| Compound | Case | Theory | Remark | net Al loading per cycle at T = 100 °C [atoms/nm²] | net Ru loading per cycle at T = 100 °C [atoms/nm²] |
|---|---|---|---|---|---|
| thermal ALD of RuAl on Al-terminated RuAl(100) from Ru(EtCp)2, then Al(C2H5)3 | doses: 10 Pa for 2 s then 100 Pa for 10 s, with 5 s purges | a mean-field microkinetic model on r2SCAN+rVV10//rev-vdW-DF2 (worse than guessing on published processes) | this model missed its lab check; depends on steps whose barriers are unknown; the model has no sink for the precursor's carbon, so any that stays limits growth; no growth of RuAl; that may be false, as this functional puts deposition too far uphill; not yet steady | 0.0086 | 0.00 |